Q: What does r2SCAN+rVV10 give for Pt₅Ni₄Au (space group P4/mmm)?
A: The density of states within about 0.2 eV of the Fermi level is 0.860 states/eV per atom, the spin polarisation near the Fermi level is -56.24 % and the largest spin moment on one atom is 0.970 μB.

Q: What does r²SCAN give for Y₄PtAl₃ (space group Pmm2)?
A: The formation energy is -0.71 eV/atom.

Task: estimate the rev-vdW-DF2 result for MoSe2 (space group P21/m) (-2.4% biaxial strain in the (001) plane).
Answer: calculated band gap 0.00 eV
Experimentally, MoSe2 (P63/mmc) has a band gap of 1.1 eV (n-type).

Task: estimate the GFN1-xTB (tight binding) result for ordered In₀.₂Al₀.₈As₀.₈Sb₀.₂ (space group R3m) ((0001) plane strained biaxially by +0.5%).
Answer: energy relative to the unstrained cell 0.321 meV/atom and mean in-plane stress, positive in tension 0.472 GPa

Q: What does HSE06 give for Y₃Ta₂N₅O₂ (space group I4/mmm) (5 GPa)?
A: The change in volume is -2.131 %.

Q: What does HSE06 give for CoCu₃ (space group I4/mmm)?
A: The magnetic moment is 0.48 μB/atom.

Q: What does MACE-MPA-0 (machine-learned potential) give for Sc₃Ni₂Ag (space group P4/mmm)?
A: The bulk modulus is 94 GPa.

Q: What does PET-OMat-S (machine-learned potential) give for RbFeCl₃ (space group Pm3̄m)?
A: The volume is 25.0 Å³/atom.